DFT results

Task: estimate the HSE06 with spin-orbit coupling where it matters, at 300 K result for Ga₄Ge₃O₁₂ in P2/m.
Answer: electron density-of-states effective mass (HSE06) 0.29 m_0

Q: What does hybrid DFT (HSE06) give for SrCa(SO₄)₂ in Pmmn?
A: The formation energy per atom is -2.30 eV/atom.

Q: What does DFT (r2SCAN) give for the (010) surface plane of Nb₇As₂S₁₄ in P2₁ (alternative slab cut)?
A: The surface energy per unit area is 0.18 J m-2.

Task: estimate the DFT (r2SCAN) result for Mg₁₂O₁₁ in P4/mmm.
Answer: mean atomic volume 9.8 Å^3/atom